Computed values

Pd/Pd(2 ML)/W(110) (single adatom, pseudomorphic film) | transition-state theory on r2SCAN+rVV10 (remark: not checked against measurements; the added element's arrangement is assumed) | adatom hop rate per path along the easy diffusion direction at 25 °C 32000 s⁻¹ | adatom hop rate per path along the easy diffusion direction at 100 °C 1.3e+06 s⁻¹ | adatom hop rate per path along the easy diffusion direction at 250 °C 8.4e+07 s⁻¹ | adatom hop rate per path along the easy diffusion direction at 400 °C 8.5e+08 s⁻¹
reaction Ru(acac)2(CO)2* → Ru(acac)(CO)2* + acac* on Al-terminated RuAl(100) precovered with 1.9 acac per nm², 1.61 nm² cell, acac: acetylacetonate | harmonic transition-state theory on r2SCAN+rVV10//rev-vdW-DF2 (remark: the same calculation in rev-vdW-DF2 missed its lab check on clean surfaces' barriers; an adsorbed state may be short-lived; the barrier may be far too high, as the path may not begin at the reactant's lowest pose; may be too fast, as any rise to the separated fragments isn't counted) | log₁₀ of the forward rate constant k_f (s⁻¹) at 200 °C -0.3 | log₁₀ of the forward rate constant k_f (s⁻¹) at 300 °C 2.2 | log₁₀ of the forward rate constant k_f (s⁻¹) at 400 °C 3.9
clean Pt(111), C atom (bonded to 3 H and Si; one of 3 alike) of intact adsorbed SiMe3(NMe2), coverage 0.94 per nm² | r2SCAN on r2SCAN+rVV10 geometries | initial-state Bader charge of C (no core hole) -0.80 e | C Bader charge (core-hole state, incl. hole charge) -1.45 e | change in adsorbate Bader electron population from the ground state to the core-hole state (overestimates electron transfer) 0.36 | initial-state ΔBE(C 1s) range across like atoms (max − min) 0.20 eV
NiSi2 (space group Fm-3m), fluorite-type structure, in shear on (001) along [100], other stresses relaxed | r²SCAN | initial shear modulus 102 GPa
tantalum nitride (space group P-62m, no. 189), Ga substituting for Ta (Ga_Ta), the lowest of the inequivalent sites | r²SCAN (remark: not checked against measurements; may not be converged with the cell's size) | defect formation energy of dissolved Ga, chemical potentials fixed by bulk Ga and bulk Ta 3.28 eV
hydroxylated α-cristobalite SiO2(101) with 4.9 single silanols per nm², reaction O-Fe(C5H5)* + H2O + H2O → O-Fe(OH)* + CpH + H2O (co-reactant's ligand exchange; following O-H* + FeCp2 → O-Fe(C5H5)* + CpH; the grafted Fe is bonded to one O and one OH of the surface), 1.63 nm² cell | transition-state theory on RPBE//r2SCAN+rVV10 (remark: r2SCAN+rVV10 missed its lab check on barriers) | common logarithm of the rate constant in s⁻¹ for the adsorbed reactant to cross the barrier at 100 °C 1.9 | common logarithm of the rate constant in s⁻¹ for the adsorbed reactant to cross the barrier at 200 °C 4.0 | common logarithm of the rate constant in s⁻¹ for the adsorbed reactant to cross the barrier at 300 °C 5.4 | common logarithm of the rate constant in s⁻¹ for the adsorbed reactant to cross the barrier at 400 °C 6.4
β-gallium oxide, Ga vacancy neighboring Zr substituting for Ga (V_Ga–Zr_Ga), on the Ga site with 4 O neighbours at a mean 1.84 Å and the Ga site with 4 O neighbours at a mean 1.84 Å, net spin 2 μB at charge +2 and 1 μB at charge +1 | HISS (remark: the same atoms are lower as another defect; one charge is never the lowest (negative U); the pair isn't bound at some charges; the host also self-traps holes; such values missed their lab check) | vertical emission energy for radiative hole capture at charge state +1 0.07 eV | vertical photoionization energy for hole emission from charge state +2 4.53 eV
In on Al's site near the interface of Al2O3 on As-terminated In0.5Ga0.5As(001), 0.4 Å into the amorphous Al2O3 from interface 1, the upper As-terminated (001) face of In0.5Ga0.5As against Al2O3, at a site bonded to 4 O | HSE (remark: one site in one model; one charge is only metastable; the glass itself may hold the carrier; includes a wider rearrangement of the stack; not converged with the cell's size; this method missed its lab check) | thermodynamic charge transition level ε(0/-1) referenced to the In0.5Ga0.5As valence band maximum 0.69 eV | (0/-1) charge transition level below the CBM of In0.5Ga0.5As -0.17 eV | E_t − E_v (0/-1), a-Al2O3 4.74 eV | depth of the (0/-1) defect level below the conduction band edge of amorphous Al2O3 0.70 eV
amorphous In2O3 (a-In2O3), O atom (neighbours In at 2.08 Å (which has 5 O), In at 2.12 Å (3 O), In at 2.15 Å (6 O); 2.79 Å from the defect) at an O vacancy (charge 0; the missing O was bonded to 3 In; nearest metals In at 1.8 Å, In at 2.0 Å, In at 2.6 Å, In at 3.5 Å and In at 3.8 Å) | HSE06 on r2SCAN geometries (remark: such values missed their lab check; a learned potential made the glass; the structure isn't a minimum in HSE06) | C_Q(¹⁷O) 5.16 MHz | quadrupolar asymmetry 0.31
aluminum nitride, Si substituting for Al neighboring Ca substituting for Al (Si_Al–Ca_Al), in its lowest form at each charge | HSE (remark: the spin is unsure; the pair may not be bound; a charge isn't stable at this strain; not checked against measurements) | formation enthalpy change of the defect in charge state +2 with +2% equibiaxial strain in the (001) plane, Fermi energy at the valence-band edge -76 meV
gallium antimonide (space group F-43m, no. 216), Zn_Ga at the Ga core of the 30° Shockley partial dislocation, Burgers vector 1/6⟨112⟩, line along ⟨110⟩, glide plane (111), core structure: glide set, with its core atoms paired along the line, one defect per 17.3 Å of line | r²SCAN | d_NN(Zn), bulk, q = -1 2.62 Å | net charge on the zinc atom from Löwdin population analysis, for the bulk defect with total charge -1 1.17 e
a parallel bilayer of CdI2-type PbCl2 sliding from AbC AbC to AbC BcA stacking, sites lettered from the bottom, anions in capitals | optB86b-vdW (remark: not checked against measurements; this method probably binds layers somewhat too strongly) | interlayer binding energy (in AbC BcA stacking) 14.39 meV/Å² | energy barrier for sliding out of AbC BcA stacking 33.33 meV per unit cell | sliding barrier per area (out of AbC BcA stacking) 2.095 meV/Å² | sliding activation energy out of AbC AbC stacking 19.95 meV per unit cell
gallium nitride, F at an interstitial site neighboring Al substituting for Ga (F_i–Al_Ga), charge 0, spin 1/2, about Cs symmetry, nucleus: N with 4 Ga at 1.93 to 1.97 Å, 2.69 Å from the atom with the most spin | DD-PBE0 on HSE06 geometries (remark: this charge is never the stable one) | ¹⁴N isotropic hyperfine coupling constant 15.6 MHz | nitrogen-14 anisotropic hyperfine parameter (A∥ − a)/2 4.47 MHz | quadrupolar coupling constant C_Q for nitrogen-14 0.30 MHz | spin-up minus spin-down electron count in the atom's Voronoi cell 0.082 electrons
amorphous In-Ga-Zn oxide (In:Ga:Zn = 1:2:1), hydroxyl's O at interstitial H (charge +1) | r2SCAN with half a core hole (remark: such values missed their lab check; a learned potential made the glass; some sites include a lasting rearrangement of the glass) | O K-edge onset shift relative to the same atom without the defect, averaged over 32 sites 2.01 eV | ΔE_onset (O K-edge XAS, same atom with defect minus without, min over 32 sites) 0.96 eV | shift of the O K-edge absorption threshold with respect to the same atom in the absence of the defect, maximum across 32 sites 3.00 eV | site-to-site variation in the shift of the oxygen K-edge onset (1σ, 32 sites) 0.43 eV | site-matched ΔE_0 of the O K edge onset relative to the pristine host, averaged over 8 sites bonded to 2 Ga 1.94 eV | E_onset(defect) − E_onset(defect-free) for the O K edge of the same atom, averaged over the 5 sites bound to 1 Ga and 1 Zn 2.22 eV
tungsten diselenide, Se PKA, 2H polytype, bonded to 3 W, 150-atom cell at 0 K, at r2SCAN+rVV10's lattice, kicked about 3° off the line of one of its bonds, away from that neighbour, 98° from pointing at a bonded neighbour, 133° from the c axis, on a line that passes 2.3 Å from the Se atom 3.0 Å ahead | r2SCAN molecular dynamics (remark: not checked against measurements) | E_d (any lasting lattice damage) 10.4 eV | E_d (Frenkel defect, not necessarily of the primary knock-on atom) 10.4 eV
HF2⁻ attack on the Si–N bond of Si(SiH3)2(NH2)–NHSiH3 (SiRN cluster model) in water, 3 further explicit waters, etchant at 1 mol/L, associative path | r2SCAN-D4/SMD//B3LYP-D4 (remark: this method missed its lab check) | ΔG(INT4) vs. separated reactants (adduct, 25 °C) 18.0 kJ/mol | ΔG(TS5, Si-N breaking) at 25 °C relative to separated reactants 20.2 kJ/mol | relative Gibbs energy of the post-reaction complex (25 °C, separated reactants as zero) -42.2 kJ/mol
amorphous InGaZnO4 surface with OH at an areal density of 6.9 nm⁻², C atom (in C12H33HfN4; bonded to 3 H and C; one of 4 alike) of reacted Hf(NEtMe)4 (turned into C12H33HfN4 (with H from the slab, on Ga and O)), coverage 0.43 per nm² | HSE06 ΔSCF on r2SCAN+rVV10 geometries (remark: not checked against measurements; one small patch, and a learned potential made the glass; the surface is metastable, as it has a lower form; other products may be lower) | C 1s CLS (ref.: C bonded to 3 H and 1 C in gaseous Hf(NMeEt)4) -0.40 eV
surface decomposition of AlH3Cl* to AlH2Cl* + H* on the Al termination of NiAl(100) | optB88-vdW//rev-vdW-DF2 (remark: this method puts whole depositions too far uphill) | ΔE_rxn (species adsorbed separately) 0.00 eV
the reaction cyclo[CH2CH2CH2CH2CH2CH2]* → cyclo[CH2CH2CH2CH2CH2CH]* + H* on Ir(100) | rev-vdW-DF2 (remark: this method missed its lab check) | intrinsic activation energy of the surface step, from the adsorbed reactant 0.36 eV | transition-state energy referenced to the vapour-phase reactant -0.37 eV
gas-phase ligand exchange between GeH4 and SiH2I2 to form GeH3I and SiH3I | ωB97M-V//ωB97X-D3(BJ) (remark: not checked against measurements) | Δ_rH(298 K) 0.6 kJ/mol | reaction Gibbs energy Δ_rG at 100 °C and 1 bar -4.1 kJ/mol | reaction Gibbs energy Δ_rG at 200 °C and 1 bar -5.6 kJ/mol | reaction Gibbs energy Δ_rG at 300 °C and 1 bar -7.1 kJ/mol | reaction Gibbs energy Δ_rG at 400 °C and 1 bar -8.7 kJ/mol
oxygen vacancy near the a-HfO2/a-InGaZnO4 interface, 1.1 Å into the amorphous HfO2 from interface 1 | r²SCAN (remark: one site in one model; one charge is only metastable; the defect moves or rebonds away from this site; a lower state of another sort isn't counted; a lower structure may be missing; the same calculation in HSE06 missed its lab check) | E_t − E_v (+2/+1), a-InGaZnO4 4.99 eV | E_t − E_v (+2/0), a-InGaZnO4 4.03 eV
rock salt Al0.75Sc0.25N with Mg on 8.33% of the cation sites and Zr on 8.33% of the cation sites, stress-free, one quasi-random Al28Sc12Zr4Mg4N48 cell | r2SCAN+rVV10 | effective coordination number (ECN) of Zr 5.9 | average bond distance of Zr to its bonded neighbors 2.168 Å | effective coordination number (ECN) of N 5.7 | average bond distance of N to its bonded neighbors 2.110 Å
H abstraction step Rh(N,N′-dimethylacetamidinate)(CO)2* → Rh(CH3NC(CH3)NCH2)(CO)2* + H* on rhodium(111) at an B precoverage of 23.5 nm⁻², 1.57 nm² cell, Me-amd: N,N'-dimethylacetamidinate | RPBE//rev-vdW-DF2 (remark: the layer has a lower arrangement that the search missed; the surface itself rearranges; the search may have missed a lower arrangement of the layer; it binds differently on the clean surface; the clean surface's cell may differ in width) | ΔE_a,app (covered − clean), with gas-phase reference states 1.19 eV
the aqueous cleavage of the Si-O bond of Si(OSiH3)3-OH (a cluster model of SiO2) by water (helped by NH3), 3 further explicit waters, etchant at 1 mol/L, associative path | ωB97M-V/SMD//B3LYP-D4 (remark: this method missed its lab check) | relative Gibbs energy of the post-reaction complex (25 °C, separated reactants as zero) 15.5 kJ/mol